First-principles data

Pd_Cu defect 3.6 Å below the Cu(100) surface / rev-vdW-DF2 / height of Pd above the clean surface's top atoms -3.53 Å / displacement of Pd from the lattice site 0.03 Å / distance from Pd to the nearest Cu 2.58 Å / Bader charge of Pd -0.38 e / largest displacement of a host atom 0.07 Å